Simulation summary

When H3PO4-mediated hydrolytic Ge–Ge scission of Ge(GeH3)2(OH)-GeH3, a cluster model for germanium, in water (3 further explicit waters, etchant at 1 mol/L, direct path with no adduct) is calculated with ωB97M-V/C-PCM//B3LYP-D4 (remark: this method missed its lab check), the free energy of the pre-reaction complex with respect to the isolated reactants at 25 °C is 38.6 kJ mol⁻¹, the free energy of transition state TS1 above the separated reactants, Ge-O formation, Ge-Ge breaking and transfer of 2 H, 25 °C is 151.6 kJ mol⁻¹, the intermediate free energy referenced to the free reactants (bond broken, entering group bonded to the centre, 25 °C) is 163.1 kJ mol⁻¹ and the Gibbs free energy of the product complex relative to the separated reactants at 25 °C is 33.4 kJ mol⁻¹.

We ran PBE0-D3(BJ)/SMD//B3LYP-D4 on the aqueous cleavage of the Si-H bond of SiH(CH3)2-H (a cluster model of hydrogen-rich SiC or SiCO) by HF (3 further explicit waters, etchant at 1 mol/L, direct path with no adduct) (remark: this method missed its lab check) and found that its free energy of the pre-reaction complex with respect to the isolated reactants at 25 °C is 29.0 kJ mol⁻¹, its Gibbs energy of the activated complex minus that of the isolated reactants at 25 °C (Si–F formation and Si–H rupture with 4-fold hydrogen transfer) is 104.7 kJ mol⁻¹ and its Gibbs free energy of the product complex relative to the separated reactants at 25 °C is -52.3 kJ mol⁻¹.